Calculated properties

According to PBE, rubidium tetrafluoroaluminate (space group P6_222) has a mass per unit volume of 2.04 g cm⁻³ and an energy of cohesion of 4.78 eV/atom. According to r²SCAN+rVV10, CsRa2Cl5 (space group I4/mcm) has a mass per unit volume of 4.69 g cm⁻³, an energy above the convex hull of competing phases of 53 meV/atom and an energy of cohesion of 4.10 eV/atom. According to r2SCAN, MgNb3S6 (space group R-3) has a mass per unit volume of 4.31 g cm⁻³, an energy of cohesion of 5.14 eV/atom and a density of states at the Fermi level of 0.452 per eV per atom. At the r2SCAN level, Na2Pd3Se4 (space group Immm) shows a mass per unit volume of 5.91 g cm⁻³, an energy above the convex hull of competing phases of 9 meV/atom and an energy of cohesion of 3.42 eV/atom. At the r²SCAN+rVV10 level, titanium trichloride (space group Pmmn) (no spin) shows a mass per unit volume of 2.71 g cm⁻³ and an energy of cohesion of 4.19 eV/atom. When TiCl3 (hexagonal) is measured, the density is 2.64 g/cm³ (298 K). When TiCl3 (phase not stated) is measured, the cohesive energy is 3.93 eV per atom (heats of formation). According to r²SCAN+rVV10, BiTe2O5Br (space group P4/mmm) has a mass per unit volume of 7.65 g cm⁻³, an energy above the convex hull of competing phases of 132 meV/atom and an energy of cohesion of 3.63 eV/atom. According to r2SCAN, Rb2CuCl6 (space group C2/c) has a mass per unit volume of 2.57 g cm⁻³, an energy above the convex hull of competing phases of 60 meV/atom and an energy of cohesion of 2.71 eV/atom. At the r²SCAN+rVV10 level, Cu2(AsO4)Br (space group P2_1/m) shows a mass per unit volume of 5.00 g cm⁻³, an energy above the convex hull of competing phases of 56 meV/atom and an energy of cohesion of 3.96 eV/atom. At the r2SCAN level, α-tungsten monoboride (space group I4_1/amd) shows a mass per unit volume of 15.63 g cm⁻³, an energy of cohesion of 7.46 eV/atom and a density of states at the Fermi level of 0.28 per eV per atom. Experiment gives it a density of 16 g/cm³ (α, tetragonal, theoretical density) and a cohesive energy of 7.73 eV per atom (tetragonal, atomization energy from thermochemical data at 298 K). At the r²SCAN+U level, LiCoNbVO6 (space group P1) shows a mass per unit volume of 4.90 g cm⁻³ and an energy above the convex hull of competing phases of 46 meV/atom. At the r2SCAN level, Mn2Ni3Ge3 (space group P6_3/mcm) (no spin) shows a mass per unit volume of 8.44 g cm⁻³, an energy of cohesion of 4.00 eV/atom and a density of states at the Fermi level of 0.431 per eV per atom. At the r²SCAN+rVV10 level, Po3O4Te2 (space group R-3m) shows a mass per unit volume of 8.62 g cm⁻³, an energy above the convex hull of competing phases of 125 meV/atom and an energy of cohesion of 3.29 eV/atom. At the PBE level, Be5Al3B4 (space group I-42m) shows a mass per unit volume of 2.42 g cm⁻³, an energy of cohesion of 4.53 eV/atom and a density of states at the Fermi level of 0.13 per eV per atom. According to r2SCAN, B36O5 (space group Cm) has a mass per unit volume of 2.59 g cm⁻³, an energy above the convex hull of competing phases of 14 meV/atom and an energy of cohesion of 6.38 eV/atom. At the PBE level, La5Bi3I (space group P6_3/mcm) shows a mass per unit volume of 8.09 g cm⁻³, an energy above the convex hull of competing phases of -3 meV/atom, an energy of cohesion of 4.33 eV/atom and a density of states at the Fermi level of 0.70 per eV per atom. According to r²SCAN+U, CrTcF6 (space group P4/m) has a mass per unit volume of 3.91 g cm⁻³ and an energy above the convex hull of competing phases of 75 meV/atom. According to r²SCAN+rVV10, cerium oxychloride (space group P4/nmm) has a mass per unit volume of 5.66 g cm⁻³, an energy above the convex hull of competing phases of -186 meV/atom and an energy of cohesion of 6.31 eV/atom. As measured, it has a density of 5.5 g/cm³ (tetragonal). According to r2SCAN, Eu2CuBe3Ge4 (space group P-4m2) has a mass per unit volume of 6.87 g cm⁻³, an energy above the convex hull of competing phases of 27 meV/atom, an energy of cohesion of 3.90 eV/atom and a density of states at the Fermi level of 0.37 per eV per atom. At the r²SCAN+U level, Cs2VF6 (space group Cmcm) shows a mass per unit volume of 4.35 g cm⁻³ and an energy above the convex hull of competing phases of -56 meV/atom. At the r²SCAN+U level, K2NiRhO6 (space group C2/c) shows a mass per unit volume of 3.90 g cm⁻³ and an energy above the convex hull of competing phases of 59 meV/atom. According to PBE, Zr2SiOS2 (space group P4/nmm) has a mass per unit volume of 5.18 g cm⁻³, an energy above the convex hull of competing phases of 26 meV/atom, an energy of cohesion of 6.21 eV/atom and a density of states at the Fermi level of 0.11 per eV per atom. According to r2SCAN, ZnThWO6 (space group P-1) has a mass per unit volume of 7.84 g cm⁻³, an energy above the convex hull of competing phases of 79 meV/atom and an energy of cohesion of 6.35 eV/atom. According to r²SCAN+D4, Cd(OH)2 (space group Imm2) has a mass per unit volume of 4.84 g cm⁻³ and an energy above the convex hull of competing phases of 77 meV/atom. Experimentally, Cd(OH)2 (P-3m1) has a density of 4.79 g/cm³ (given as specific gravity). According to r2SCAN, Ra2PdWO6 (space group Fm-3m) has a mass per unit volume of 9.50 g cm⁻³, an energy above the convex hull of competing phases of 65 meV/atom and an energy of cohesion of 5.55 eV/atom.